Simulation summary

ReMoS₂Te₂ (Imm2), (110) surface plane, 15.0 Å thick / DFT (PBEsol) / surface energy per unit area 0.6 J/m^2
NiPtCo₂Fe₂ (P4/mmm) / DFT (PBE) / lowest optical-branch frequency at the BZ center (negative for an imaginary mode) 99.65 cm⁻¹
AlCo₂Ti (P4/mmm), neutral aluminum vacancy, relative to the pure elements, supercell of 32 atoms / DFT (PBEsol) / energy of formation 2.8 eV
Cu₃Pt (C2/m), (010) surface plane, 8.1 Å thick / DFT (PBEsol) / average nearest-neighbour interatomic distance 2.499 Å / distance between the top and bottom atomic planes of the slab 6.657 Å / shortest interatomic distance 2.469 Å
ordered Mg₀.₅Zn₀.₅Se (R3m), (11-20) surface plane, 8.2 Å thick / MACE-MPA-0 (machine-learned potential) / surface energy per unit area 0.4 J/m^2
ordered W₀.₂₅Mo₀.₇₅Te₂ (P-6m2), neutral tungsten antisite on the molybdenum site (site 2 of 2), cell size N_atoms = 36 / rVV10 / calculated largest Eg near the Fermi energy 0.698 eV / calculated energy of the lowest unoccupied state relative to the highest occupied state 0.698 eV
HfTiO4 (P21/m), neutral Hf vacancy, 24-atom cell, from the pure elements / DFT (PBE) (remark: doubtful: it includes the strain energy of another functional's geometry) / energy of formation 12.8 eV
ordered Ba₀.₅Sr₀.₅Zr₀.₅Ti₀.₅O₃ (F-43m) / rigid-ion Morse (force field) / GH 90.66 GPa / Young's modulus (Voigt–Reuss–Hill average) 231.1 GPa / frequency of the highest optical mode at Γ in the computed cell 890.1 cm⁻¹ / isotropic Poisson ratio (VRH) 0.275 / aggregate compressional wave velocity VP 7.166 km s⁻¹ / aggregate shear-wave velocity VS 3.993 km s⁻¹
Cs₂GeCl₆ (caesium hexachlorogermanate) (Fm-3m), (111) surface plane, 22.8 Å thick / HSE06@PBE / valence band maximum below the vacuum level 7.5 eV
Rb2SnO2 (P212121) / DFT (PBE) / calculated lowest direct bandgap 2.231 eV
IrRu (P4/mmm), neutral hydrogen interstitial, 32-atom supercell, Ir-rich conditions / DFT (PBE) (remark: doubtful: it includes the strain energy of another functional's geometry) / energy of formation 0.4 eV
GeAsSe (Pnna), two-dimensional crystal, 1 monolayer / PBEsol+D3(BJ) (remark: doubtful: it includes the strain energy of another functional's geometry) / formation energy 0.0 eV per atom
InGaAl2N4 (Cm), neutral Al vacancy (site 4 of 4), 32-atom cell / B3LYP+D4 (remark: doubtful: the moment doesn't fit the electron count, so bands are partly filled on this k-mesh) / calculated largest Eg near the Fermi energy 1.151 eV / calculated energy of the lowest unoccupied state relative to the highest occupied state 0.000 eV / net spin magnetic moment per cell 2 μB / largest atomic spin magnetic moment 0.552 μB
Cu (Fm-3m), (110) surface, 7.6 Å film / PET-MAD-S 1.6 (machine-learned potential) / surface energy per unit area 1.9 J/m^2; vs lab value: Cu (Fm-3m): mean surface energy 1.7 J/m² (solid-vapor)
Ga₂Y (P6/mmm), substitutional aluminum impurity at the gallium site, sublattice concentration 1/16 / DFT (PBEsol) / D(E) averaged from about 0.4 eV below to about 0.4 eV above EF 0.476 states/eV per atom
zinc blende gallium monoarsenide, (110) surface plane, 12.2 Å thick / HSE06@PBE / valence band maximum below the vacuum level 5.3 eV; vs lab value: ionisation energy 5.5 eV (zinc blende, single crystal, (110) face, cleaved in UHV)
Zr₂HfCN₂ (P3m1), neutral hafnium vacancy, cell size N_atoms = 24 / DFT (PBE) / D(E) averaged from about 0.4 eV below to about 0.4 eV above EF 0.191 states/eV per atom
PtAg₃ (Pm-3m), (111) surface plane, 9.3 Å thick / DFT-LDA / work function 5.2 eV
LaSO (Cmce), (110) surface plane, 5.4 Å thick / DFT (r2SCAN) / valence band maximum below the vacuum level 4.2 eV
NaCrSSe (R3m), (11-20) surface, 5.5 Å film / CHGNet 0.3.0 (machine-learned potential) / surface energy per unit area 0.4 J/m^2
ordered Hf₀.₅Zr₀.₅Se₂ (R-3m), (11-20) surface plane, 7.4 Å thick / DFT (PBEsol) / average nearest-neighbour interatomic distance 2.623 Å / distance between the top and bottom atomic planes of the slab 5.329 Å / shortest interatomic distance 2.599 Å
ordered EuSe₀.₇₅S₀.₂₅ (Pm-3m) / DFT (PBE) / magnetic moment 3.5 μB/atom
ThPtPb (P-62m) / rev-vdW-DF2 / D(E) averaged from about 0.4 eV below to about 0.4 eV above EF 0.717 states/eV per atom
TiMoNi4 (F-43m), neutral Ti vacancy, 24-atom cell, from the pure elements / DFT (PBEsol) / energy of formation 3.5 eV